First-principles data

According to DFT-PBEsol, Rh_4 on NH-terminated TiN(111), NH filling every site of the next N layer (lowest-energy isomer identified, without surface reaction) (remark: the same calculation in r2SCAN+rVV10 missed its lab check; rests on an intact structure that is metastable against reacting with the surface; an idealized termination) has a binding energy per atom against isolated adatoms (positive if bound) of 0.29 eV, an energy per atom relative to the bulk metal of 2.75 eV, a binding energy per atom against free atoms (positive if bound) of 3.93 eV and an energy to split into adsorbed clusters of 2 and 2 atoms of 1.56 eV.